DFT results

At the r²SCAN level, ZnSr₂Na₂ in I4/mmm, No. 139 shows a colour CIELAB (L*) of 89, a colour CIELAB (a*) of 1, a colour CIELAB (b*) of 11 and a colour CIELAB (C*) of 11.
At the r²SCAN level, Y₂SeS in R3̄m, No. 166 shows a colour CIELAB (L*) of 83, a colour CIELAB (a*) of -2, a colour CIELAB (b*) of 28 and a colour CIELAB (C*) of 28.
At the r²SCAN level, YSrSi₃ in Cmcm, No. 63 shows a colour CIELAB (L*) of 77, a colour CIELAB (a*) of 1, a colour CIELAB (b*) of 7 and a colour CIELAB (C*) of 7.
At the r²SCAN level, Ag₉Mg₂Sr in R3̄m, No. 166 shows a colour CIELAB (L*) of 94, a colour CIELAB (a*) of 0.00, a colour CIELAB (b*) of 4 and a colour CIELAB (C*) of 4.
According to r²SCAN, Ag₄PdLa₅ in P4/mmm, No. 123 has a colour CIELAB (L*) of 76, a colour CIELAB (a*) of -11, a colour CIELAB (b*) of 5 and a colour CIELAB (C*) of 12.
At the r²SCAN level, MgGa2Ge2 in P-3m1 shows a colour CIELAB (L*) of 81, a colour CIELAB (a*) of -1, a colour CIELAB (b*) of -5 and a colour CIELAB (C*) of 5.
At the r2SCAN+rVV10 level, Th6PSe3S2 in C2/m shows a colour CIELAB (L*) of 83, a colour CIELAB (a*) of -3, a colour CIELAB (b*) of 40 and a colour CIELAB (C*) of 40.
According to r²SCAN, CuLa₃N in Pnma, No. 62 has a colour CIELAB (L*) of 78, a colour CIELAB (a*) of -1, a colour CIELAB (b*) of 14 and a colour CIELAB (C*) of 14.
At the r²SCAN level, Ag₄Mg₃Ge in I4/mmm, No. 139 shows a colour CIELAB (L*) of 85, a colour CIELAB (a*) of 0.00, a colour CIELAB (b*) of -2 and a colour CIELAB (C*) of 2.
At the r²SCAN level, Al₂AuLa₈ in C2/m, No. 12 shows a colour CIELAB (L*) of 84, a colour CIELAB (a*) of 0.00, a colour CIELAB (b*) of 0.00 and a colour CIELAB (C*) of 0.00.
According to r²SCAN, Sr2ZrIrO6 in Fm-3m has a colour CIELAB (L*) of 43, a colour CIELAB (a*) of -1, a colour CIELAB (b*) of -7 and a colour CIELAB (C*) of 8.
According to r²SCAN, Ni5ZnTe in P4/mmm has a colour CIELAB (L*) of 85, a colour CIELAB (a*) of -1, a colour CIELAB (b*) of 9 and a colour CIELAB (C*) of 9.
According to r²SCAN, Au₂BaGe₂ in I4/mmm, No. 139 has a colour CIELAB (L*) of 75, a colour CIELAB (a*) of -2, a colour CIELAB (b*) of -3 and a colour CIELAB (C*) of 4.
At the r²SCAN level, Ag₃RhY₄ in P4/mmm, No. 123 shows a colour CIELAB (L*) of 70, a colour CIELAB (a*) of 6, a colour CIELAB (b*) of 6 and a colour CIELAB (C*) of 9.
At the r²SCAN level, SnAg₂SrSi in I4mm, No. 107 shows a colour CIELAB (L*) of 70, a colour CIELAB (a*) of -2, a colour CIELAB (b*) of -5 and a colour CIELAB (C*) of 5.
At the r²SCAN level, FeB-type AgYb shows a colour CIELAB (L*) of 84, a colour CIELAB (a*) of 4, a colour CIELAB (b*) of 1 and a colour CIELAB (C*) of 4.
According to r²SCAN, Ga₂V₅Ti in P4̄m2, No. 115 has a colour CIELAB (L*) of 80, a colour CIELAB (a*) of -2, a colour CIELAB (b*) of 1 and a colour CIELAB (C*) of 2.
At the r²SCAN level, ZnScGe in P6₃/mmc, No. 194 shows a colour CIELAB (L*) of 78, a colour CIELAB (a*) of 2, a colour CIELAB (b*) of 0.00 and a colour CIELAB (C*) of 2.
According to r²SCAN, Ta2Ru5ZnB2 in P4/mbm has a colour CIELAB (L*) of 78, a colour CIELAB (a*) of 0.00, a colour CIELAB (b*) of -1 and a colour CIELAB (C*) of 1.
At the r²SCAN level, Zn₆Pd₅Ir in Cmmm, No. 65 shows a colour CIELAB (L*) of 78, a colour CIELAB (a*) of 0.00, a colour CIELAB (b*) of 3 and a colour CIELAB (C*) of 3.
At the r²SCAN level, CaZrCo4P4 in P4/mmm shows a colour CIELAB (L*) of 73, a colour CIELAB (a*) of 2, a colour CIELAB (b*) of 0.00 and a colour CIELAB (C*) of 2.
According to r²SCAN, PtZr₄ in I4/mmm, No. 139 has a colour CIELAB (L*) of 81, a colour CIELAB (a*) of 3, a colour CIELAB (b*) of 2 and a colour CIELAB (C*) of 4.
At the r²SCAN level, ScLa₂P₃ in P3̄m1, No. 164 shows a colour CIELAB (L*) of 66, a colour CIELAB (a*) of 1, a colour CIELAB (b*) of 0.00 and a colour CIELAB (C*) of 1.
At the r²SCAN level, RhLa₄Sb in C2/c, No. 15 shows a colour CIELAB (L*) of 75, a colour CIELAB (a*) of 3, a colour CIELAB (b*) of 5 and a colour CIELAB (C*) of 6.
According to r²SCAN, La3Ir2Zn4 in C2/m has a colour CIELAB (L*) of 76, a colour CIELAB (a*) of 3, a colour CIELAB (b*) of -2 and a colour CIELAB (C*) of 3.
According to r²SCAN, FeSi-type BeAu has a colour CIELAB (L*) of 83, a colour CIELAB (a*) of 3, a colour CIELAB (b*) of 13 and a colour CIELAB (C*) of 13.
At the r²SCAN level, Sn₄AuBa in Cmcm, No. 63 shows a colour CIELAB (L*) of 84, a colour CIELAB (a*) of -2, a colour CIELAB (b*) of 0.00 and a colour CIELAB (C*) of 2.
According to r²SCAN, PdIn4 in P4/mmm has a colour CIELAB (L*) of 90, a colour CIELAB (a*) of 1, a colour CIELAB (b*) of -1 and a colour CIELAB (C*) of 2.
According to r²SCAN, MgCuGa5 in P4/mmm has a colour CIELAB (L*) of 91, a colour CIELAB (a*) of 1, a colour CIELAB (b*) of -4 and a colour CIELAB (C*) of 4.
At the r²SCAN level, AgYCa₂ in P4mm, No. 99 shows a colour CIELAB (L*) of 81, a colour CIELAB (a*) of 5, a colour CIELAB (b*) of 8 and a colour CIELAB (C*) of 9.
According to r²SCAN, RhPt2Au in P4/mmm has a colour CIELAB (L*) of 87, a colour CIELAB (a*) of 1, a colour CIELAB (b*) of 3 and a colour CIELAB (C*) of 3.
According to r²SCAN, AlV₈Nb₃ in P3m1, No. 156 has a colour CIELAB (L*) of 82, a colour CIELAB (a*) of 0.00, a colour CIELAB (b*) of 1 and a colour CIELAB (C*) of 1.